Compound & Space group & Functional & Mixing enthalpy with respect to Cm In$_2$Ga$_3$AlAs$_6$ and Cm In$_2$B$_3$AlAs$_6$ [meV/atom] \\
\hline
ordered InGa$_{0.5}$Al$_{0.5}$BAs$_3$ & Cm & PBEsol & -9.649 \\